[r²SCAN] YMgCu4 (F-43m): magnetic moment = 0.00 μB per atom